Simulation summary

- chalcopyrite MgSiP$_{2}$ (space group No. 122): time-dependent r2SCAN TDDFT principal electron energy-loss peak position 16.8 eV
- monoclinic SrLaMgRuO6 (space group Pc): time-dependent r2SCAN TDDFT principal electron energy-loss peak position 31.2 eV
- MgIr2Si2 (space group I4/mmm): time-dependent r2SCAN TDDFT principal electron energy-loss peak position 21.6 eV
- monoclinic Al$_{2}$Si$_{2}$O$_{7}$ (space group No. 15): time-dependent r2SCAN TDDFT principal electron energy-loss peak position 25.1 eV
- triclinic UH8C6O6 (space group P-1, no. 2): time-dependent r2SCAN TDDFT principal electron energy-loss peak position 22.4 eV
- rhombohedral Th$_{2}$CN (space group No. 166): time-dependent r2SCAN TDDFT principal electron energy-loss peak position 31.8 eV
- monoclinic FeSb$_{3}$O$_{7}$ (space group No. 4): time-dependent r2SCAN TDDFT principal electron energy-loss peak position 22.3 eV
- orthorhombic Ca$_{3}$Ag$_{2}$Sn$_{3}$ intermetallic (space group No. 63): time-dependent r2SCAN TDDFT principal electron energy-loss peak position 12.6 eV
- orthorhombic barium manganese sulfide (BaMnS$_{2}$) (space group No. 62): time-dependent r2SCAN TDDFT principal electron energy-loss peak position 23.6 eV
- rhombohedral zirconium niobium carbide (ZrNbC$_{2}$) (space group No. 166): time-dependent r2SCAN TDDFT principal electron energy-loss peak position 22.5 eV
- orthorhombic MnFeGa intermetallic (space group No. 62): time-dependent r2SCAN TDDFT principal electron energy-loss peak position 19.4 eV
- orthorhombic manganese cobalt boride (MnCoB$_{3}$) (space group No. 63): time-dependent r2SCAN TDDFT principal electron energy-loss peak position 25.3 eV